First-principles data

Compound, Case, Theory, Remark, Isotropic ¹⁷⁷Hf hyperfine coupling a [MHz], Axial ¹⁷⁷Hf hyperfine coupling b (A∥ = a + 2b) [MHz]
monoclinic HfO2, "hafnium-site molybdenum, charge -3, spin 1/2, about C1 symmetry, nucleus: Hf with 7 O at 1.99 to 2.29 Å, 3.89 Å from the atom with the most spin", DD-PBE0 on HSE06 geometries, hardly checked against measurements for such a metal; this charge is never the stable one; the isotropic part lacks core polarization, 6.51, 0.28